Simulation summary

ordered LaGa₀.₅Al₃.₅ in #115 was studied in GGA-PBEsol, where its density of electronic states g(E) within roughly 0.4 eV on either side of the Fermi level equals 0.487 states/eV per atom.

the (110) ordered Zr₀.₈Ti₀.₂In surface in #123 (slab thickness = 4.4 Å) was studied in HSE (remark: doubtful: it includes the strain energy of another functional's geometry), where its surface energy γ equals 1.4 J/m2.